Simulation summary

BaCaZnP2 (space group Cmc2_1, orthorhombic) by r2SCAN meta-GGA => phonon-renormalized hole mass (Fröhlich polaron) 0.733 m_0, electron Fröhlich coupling constant α 0.76, large electron polaron binding energy 24.9 meV, Fröhlich αh 0.89, binding energy of the large hole polaron 29.4 meV, mean LO-phonon energy ELO 33 meV
NaMgP (space group P4/nmm) by r2SCAN, with polar phonons by Feynman's polaron => phonon-renormalized hole mass (Fröhlich polaron) 1.220 m_0
NaGeBr3 (space group Cc, monoclinic) by r2SCAN+rVV10 => phonon-renormalized hole mass (Fröhlich polaron) 0.738 m_0, Fröhlich αh 2.50, binding energy of the large hole polaron 59.9 meV, mean LO-phonon energy ELO 23 meV, static relative permittivity εs entering the polaron model 10.9
K3TaTe2Se2 (space group Fmm2, orthorhombic) by r2SCAN+rVV10, with polar phonons by Feynman's polaron => phonon-renormalized hole mass (Fröhlich polaron) 1.300 m_0
Be4AlAsSe4 (space group I-4, tetragonal) by r2SCAN+rVV10 => phonon-renormalized hole mass (Fröhlich polaron) 0.805 m_0, Fröhlich αh 0.58, binding energy of the large hole polaron 34.3 meV, mean LO-phonon energy ELO 59 meV, static relative permittivity εs entering the polaron model 8.5
CaZrN2 (space group R-3m, rhombohedral) by r2SCAN meta-GGA => phonon-renormalized hole mass (Fröhlich polaron) 0.619 m_0, electron Fröhlich coupling constant α 0.86, large electron polaron binding energy 61.3 meV, Fröhlich αh 1.03, binding energy of the large hole polaron 73.9 meV, mean LO-phonon energy ELO 71 meV
Tl2BaS2 (space group R-3m, rhombohedral) by r2SCAN+rVV10, with polar phonons by Feynman's polaron => phonon-renormalized hole mass (Fröhlich polaron) 0.478 m_0